{"compound": "Ir2Cu2Pt", "space_group": "C2/m", "method": "LDA", "density of states within about 0.2 eV of the Fermi level [states/eV per atom]": 0.690}
{"compound": "Fe2CoGe", "space_group": "P4/mmm", "system": "+0.5% biaxial strain in the (100) plane", "method": "BEEF-vdW", "density of states within about 0.2 eV of the Fermi level [states/eV per atom]": 0.871, "mean Fermi velocity [10⁵ m/s]": 2.075, "spin polarisation near the Fermi level [%]": -64.86, "largest spin moment on one atom [μB]": 2.389, "energy relative to the unstrained cell [meV/atom]": 0.155, "mean in-plane stress, positive in tension [GPa]": 0.433}
{"compound": "Mn5Fe", "space_group": "Cmmm", "method": "SevenNet-0 (machine-learned potential)", "lowest optical phonon at the zone centre (negative if imaginary) [cm⁻¹]": 97.98}
{"compound": "AgCu2SbTe4", "space_group": "I-42m, no. 121", "system": "(110) biaxial strain, ε_∥ = +1.5%, ε_⊥ = 0", "method": "HSE06", "remark": "doubtful", "calculated band gap [eV]": 0.28}